Calculated properties

DFT-PBEsol gives SiGa (space group I-4m2, no. 119) a heat of formation of 0.21 eV per atom. rev-vdW-DF2 gives C₅P₄ (space group R3c, no. 161) a second-order elastic constant C13 of 2.63 GPa, a second-order elastic constant C33 of 17.19 GPa, a second-order elastic constant C44 of 5.58 GPa and a Poisson's ratio (Hill) of 0.238. r²SCAN+D3(BJ) predicts that ErSeI (space group Pmmn, no. 59) (+1% (001) biaxial strain) (remark: not the ground state) has a largest local magnetic moment (spin contribution) of 2.849 μB. DFT-PBEsol predicts that In3Al2P3As2 (space group R3m) has an average volume per atom of 24.4 Å³/atom. DFT (r2SCAN) gives Pt₂CoGe₄ (space group C2/m, no. 12) a lattice constant a of 11.99 Å, a lattice constant b of 3.383 Å, a c-axis lattice parameter of 6.192 Å, a density of 10.99 g/cm3, an average nearest-neighbor distance ⟨dNN⟩ of 2.427 Å and an angle between the a and c axes of the conventional cell of 117.2 degrees. DFT-PBEsol predicts that PtPd2Cu (space group P4/mmm) has a heat of formation of -0.08 eV per atom. DFT (r2SCAN) gives RuCr₃Ta₂ (space group R-3m, no. 166) an electronic density of states near the Fermi level (within about 0.2 eV) of 1.335 states/eV per atom. DFT (r2SCAN) predicts that Ni₂Ca₅Sr₃S₁₂ (space group R32, no. 155) (ε_biax = -2.4% in the (11-20) plane, all other strains zero) has an electron band mass of 0.56 m_0. rVV10 gives SbS (space group C2/m, no. 12) a calculated VBM–CBM gap of 0.00 eV. DFT (r2SCAN) predicts that Co₄TiZr₃Ge₄ (space group Pm, no. 6) (+1.6% uniaxial deformation along [100]) has a maximum distance from Zr to its first-shell neighbors of 3.463 Å and a strain averaged over the two transverse directions of -0.401 %. DFT-PBEsol gives Ag₃YSb₂ (space group P-3m1, no. 164) an average volume per atom of 21.6 Å³/atom. hybrid DFT (HSE06) predicts that AlSr₂BaO₄F (space group I4/mcm, no. 140) (-0.8% (110) biaxial strain) has a calculated VBM–CBM gap of 6.17 eV. mTASK gives Al₂MgSe₂S₂ (space group C2, no. 5) an electron band mass of 0.41 m_0. DFT (r2SCAN) gives Bi₃SnO₇ (space group C222₁, no. 20) a calculated VBM–CBM gap of 0.00 eV. SevenNet-l3i5 (machine-learned potential) gives Bi₂CoLa₄ (space group P2₁/m, no. 11) (remark: doubtful: it relaxed to a cell whose proportions differ from the given one's by over 8%) an elastic Debye temperature θD of 144.5 K. PET-OMAD-S+D3(BJ) (machine-learned potential) predicts that Ga₆InP₃As₄ (space group R3m, no. 160) has a B0 of 74 GPa. HSE06+D3 predicts that CH4N2Se (space group Pmc21) has an average volume per atom of 12.0 Å³/atom. MACE-MPA-0 (machine-learned potential) gives Sr₃AsClBr₂ (space group P4/mmm, no. 123) (+1% (001) biaxial strain) an average volume per atom of 35.5 Å³/atom. DFT-PBEsol predicts that SnAl₂ZnO₆ (space group R3, no. 146) (R3 site ordering, fraction of unlike pairs = 23%) has a heat of formation of -2.31 eV per atom. MS0 predicts that TaNb3Ni8Cu4 (space group Fmm2) (at 10 GPa) has a calculated VBM–CBM gap of 0.00 eV. PET-OMat-S (machine-learned potential) gives Ga₂InZn₃Co₈Ti₂ (space group I4/mmm, no. 139) a B0 of 165 GPa. DD-r²SCANH predicts that Ag₂LiSbSe₄ (space group P-42m, no. 111) has a calculated minimum vertical band gap of 2.195 eV. DFT-PBEsol predicts that SrRuTeO6 (space group P312) has an average volume per atom of 14.1 Å³/atom. DFT (LDA) predicts that CdPb₂Br₆ (space group P-31m, no. 162) (under uniaxial strain of -1.5% in the [11-20] direction, other dimensions fixed) has a calculated minimum vertical band gap of 2.554 eV. hybrid DFT (HSE06) predicts that InRu₂Y₃ (space group P4/mmm, no. 123) (under uniaxial strain of +2% in the [100] direction, other dimensions fixed) has an electronic density of states near the Fermi level (within about 0.2 eV) of 0.417 states/eV per atom, a strain energy of 4.518 meV atom⁻¹ and a longitudinal stress in uniaxial tension (+) or compression (−) of 3.414 GPa. DFT (r2SCAN) gives SnAuSb (space group P3m1, no. 156) a B0 of 56 GPa. HSE06+D3 predicts that Al6Te2Se3S (space group P3m1) (-2% biaxial strain in the (0001) plane) has a calculated minimum vertical band gap of 2.227 eV, a directionally averaged hole effective mass (harmonic mean) of 0.305 m_0, a strain energy of 7.760 meV atom⁻¹ and an average of the two in-plane principal stresses (tension taken as positive) of -2.368 GPa. PET-OMat-S (machine-learned potential) predicts that Au3Mg4 (space group I4/mmm) (remark: without LO-TO splitting) has an ω_max(Γ) of 275 cm^-1. When unstrained AgSbS2 (miargyrite, C2/c) is measured, the band gap is 1.7 eV. DFT (r2SCAN) gives alpha-silver antimony sulfide (space group C2/c, no. 15) (+2.4% (100) biaxial strain) a calculated VBM–CBM gap of 1.60 eV. DFT (r2SCAN) predicts that ScTe (space group P63/mmc) (+1.5% biaxial strain in the (10-10) plane) has an electronic density of states near the Fermi level (within about 0.2 eV) of 0.606 states/eV per atom, a strain energy of 3.659 meV atom⁻¹ and an average of the two in-plane principal stresses (tension taken as positive) of 1.558 GPa. HSE12s gives Ti5Rh3 (space group Im-3m) an electronic density of states near the Fermi level (within about 0.2 eV) of 0.971 states/eV per atom. HSEsol gives Gd3S2F4 (space group I4/mmm) (+3% uniaxial strain along [001]) a magnetization M of 2.34 μ_B/atom.